When RuOs3Si4 in R3 is calculated with HSE06, the calculated smallest direct gap is 1.08 eV.
When KNa$_{2}$Ag$_{3}$Sb$_{2}$ in R$\bar{3}$m is calculated with r2SCAN, the calculated smallest direct gap is 0.88 eV.
We ran HSE06 on cubic K$_{2}$Sn$_{2}$O$_{3}$ and found that its calculated smallest direct gap is 1.89 eV and its calculated band gap including spin-orbit coupling is 1.76 eV.
When KTlCl2 in P4/mmm is calculated with HSE06, the calculated smallest direct gap is 3.38 eV.
Experiment gives Ga2Se3 (α, sphalerite, F-43m) a smallest direct gap of 2.1 eV. We ran HSE06 on Ga$_{2}$Se$_{3}$ in C2/m and found that its calculated smallest direct gap is 0.25 eV, its calculated density is 5.45 g/cm^3 and its decomposition energy (negative if stable) is 155 meV/atom.
When SrCaSeS3 in C2 is calculated with HSE06+D3, the calculated smallest direct gap is 2.92 eV, the calculated density is 3.77 g/cm^3 and the decomposition energy (negative if stable) is 59 meV/atom.
When NaNb$_{2}$O$_{4}$Br$_{3}$ in Cmm2 is calculated with r2SCAN, the calculated smallest direct gap is 1.10 eV.
When Hg$_{5}$Cl$_{4}$ in C2/m is calculated with HSE06, the calculated smallest direct gap is 2.80 eV.
When TlSnF3 in Cc is calculated with HSE06, the calculated smallest direct gap is 4.18 eV.
We ran HSE06 on Ca6La6O3(BO3)8 in P-62m and found that its calculated smallest direct gap is 6.87 eV.
We ran HSE06+D3 on SbPoCl in P63mc and found that its calculated smallest direct gap is 0.61 eV, its calculated density is 6.74 g/cm^3 and its decomposition energy (negative if stable) is 18 meV/atom.
When Ba3ZrO5 in Immm is calculated with r2SCAN, the calculated smallest direct gap is 3.16 eV.
We ran r2SCAN on Ca$_{3}$La$_{2}$YO$_{3}$(BO$_{3}$)$_{3}$ in C2 and found that its calculated smallest direct gap is 4.43 eV.
We ran HSE06 on BaVO$_{3}$F in Pnma and found that its calculated smallest direct gap is 4.59 eV.
When Zn$_{2}$PO$_{4}$ in P$\bar{1}$ is calculated with HSE06, the calculated smallest direct gap is 4.28 eV.
We ran r2SCAN on SmThN$_{2}$Br in P2/m (remark: 4f levels left out) and found that its calculated smallest direct gap is 1.95 eV.
We ran HSE06 on Li2ZnMo2N4 in P63mc and found that its calculated smallest direct gap is 2.37 eV.
As measured, SiN (phase not stated) has a density of 3.17 g/cm³ (silicocyanogen, (Si2N2)x). We ran HSE06 on SiN in Pbca and found that its calculated smallest direct gap is 3.39 eV and its calculated density is 2.96 g/cm^3.
We ran HSE06 on CaFeO2 in P-421m and found that its calculated smallest direct gap is 2.48 eV.
We ran HSE06 on CsSrF$_{3}$ in I4/mcm and found that its calculated smallest direct gap is 8.59 eV.
We ran HSE06 on CaZn2As2 in P-3m1 and found that its calculated smallest direct gap is 1.29 eV.
When LiTiPtIn in F$\bar{4}$3m is calculated with HSE06, the calculated smallest direct gap is 1.95 eV.
When Na$_{3}$TeF in P6$_{3}$/mmc is calculated with r2SCAN, the calculated smallest direct gap is 3.04 eV.
When RbKWO$_{4}$ in C2/m is calculated with r2SCAN, the calculated smallest direct gap is 5.48 eV.